Formula & Symmetry & System & Functional & Remark & Result \\
\hline
InGaSSe & - & Pb substituting for In in a sheet, 1 in 9 & PBEsol & doubtful: the moment doesn't fit the electron count, so bands are partly filled on this k-mesh & net μ$_{spin}$ per cell 0.500 μ_B; maximum atom-resolved spin moment 0.072 μ_B \\
GaAl$_2$PAs$_2$ & P3m1 & neutral vacant As site (next to 4 Al), 24 atoms per supercell & PBEsol & doubtful: the moment doesn't fit the electron count, so bands are partly filled on this k-mesh & net μ$_{spin}$ per cell 0.702 μ_B; maximum atom-resolved spin moment 0.039 μ_B \\
Li$_6$MgCl$_8$ Suzuki phase & - & neutral vacant Cl site (5-fold site), 30 atoms per supercell & r2SCAN & - & net μ$_{spin}$ per cell 1 μ_B; maximum atom-resolved spin moment 0.055 μ_B \\
K6ZnS4 & P63mc & As substituting for S (7-fold site), 12.5% As & TPSS & - & net μ$_{spin}$ per cell 0.999 μ_B; maximum atom-resolved spin moment 0.327 μ_B \\
Ga$_5$AlP$_6$ & P3m1 & neutral vacant Ga site (site 1 of 5), 48 atoms per supercell & LDA & doubtful & net μ$_{spin}$ per cell 0.933 μ_B \\
beta-trisilicon tetranitride & P6$_3$/m & C-on-N substitution (site 1 of 2), 1 out of 16 & r2SCAN & - & net μ$_{spin}$ per cell 1 μ_B; maximum atom-resolved spin moment 0.391 μ_B \\
ordered InP$_{0.5}$Sb$_{0.5}$ & R3m & neutral vacant In site (next to 1 P and 3 Sb), 32 atoms per supercell & PBEsol+D3 & doubtful & net μ$_{spin}$ per cell 0.000 μ_B; maximum atom-resolved spin moment 0.000 μ_B \\
Al2TeSe & - & Sn substituting for Al (next to 1 Al and 3 Te) in a sheet, 1 in 18 & PBE & doubtful & net μ$_{spin}$ per cell 1 μ_B \\